rev-vdW-DF2 predicts that an isolated sheet of PtZrS2Se2 (Pm) (1 layer) has a hole eff. mass (directional harmonic avg.) of 0.700 m_e. HSE06@PBE predicts that a P substitutional on O (site 2 of 4) in Nb2YLaO8 (C2) (12.5% P) has a net μ_spin per cell of 1 μB and a highest spin moment of any atom of 0.234 μB. r2SCAN meta-GGA predicts that the (1 1 1) facet of CuTa3 (Pm-3m) (9.3 Å film) (remark: doubtful: it includes the strain energy of another functional's geometry) has a surface energy of 2.45 J/m2. r2SCAN meta-GGA gives VMo2WS3O5 (Cm) (remark: doubtful: it includes the strain energy of another functional's geometry) a ΔHf of -1.62 eV/atom.